First-principles data

With r2SCAN, we obtain for Gd2IrPb [P4/mmm] a colour CIELAB (L*) of 79, a colour CIELAB (a*) of -1, a colour CIELAB (b*) of 5 and a colour CIELAB (C*) of 5. With r2SCAN, we obtain for Th2ZrB6C3 [P6/mmm] a mean interband ε2 from 800 to 2500 nm of 36. Calculations on MgPt7Sb2P2 [I4/mmm] with r2SCAN yield a quadrupole coupling size (Sb) of 127 MHz, a highest NQR line (Sb) of 38.2 MHz, a field gradient Vzz (P) of -2.11 ×10²¹ V/m² and a field gradient's asymmetry (P) of 0.00. With r²SCAN+rVV10, we obtain for Au2InAlTe4 [I-4] an electrons per atom (filled shells, Au 5d) of 9.8, a band centre from the valence band top (filled shells, Au 5d) of -3.88 eV, an electrons per atom (filled shells, In 5s) of 1.2, a band centre from the valence band top (filled shells, In 5s) of -6.42 eV, an electrons per atom (filled shells, In 5p) of 1.7 and an electrons per atom (filled shells, Al 3p) of 1.8.